Computed values

| Compound | Case | Theory | Transition-state N–Si bond length for the bond being broken [Å] | Rigid-slab imaginary frequency at the first-order saddle point, given as a positive number [1/cm] | net atomic Bader charges summed over the adsorbate in the transition state [e] | Zero-point energy contribution to the forward activation barrier [eV] |
|---|---|---|---|---|---|---|
| reaction Si(CH3)2(N(C(CH3)(NCH(CH3)2))(CH(CH3)2))* → iPr-amd* + Si(CH3)2* on Co(0001) | iPr-amd: N,N'-diisopropylacetamidinate | rev-vdW-DF2 | 2.62 | 165 | -0.22 | -0.05 |